HSE06 on r2SCAN+rVV10 geometries gives a CaTiO3-based perovskite alloy with 2 La on the Ca sublattice and 2 Al on the Ti sublattice per 8 formula units (one SQS supercell, lattice and ions fully relaxed) (remark: not checked against measurements; the perovskite cell's tilts and polarity may come from its cation order) an energy relative to 0.75 perovskite CaTiO3 + 0.25 perovskite LaAlO3 of 42.3 meV per formula unit.